{"compound": "Cu2 Fe1 Pt1", "space_group": "I-4m2", "system": "neutral missing Fe atom, 32 atoms per supercell, pure elements as reference", "method": "r2SCAN+rVV10", "remark": "doubtful: it includes the strain energy of another functional's geometry", "ΔE_f [eV]": 1.2}
{"compound": "CaCr2B6", "space_group": "Immm", "system": "neutral N interstitial, 27-atom cell, from the pure elements", "method": "PET-OMat-S (machine-learned potential)", "ΔE_f [eV]": 2.6}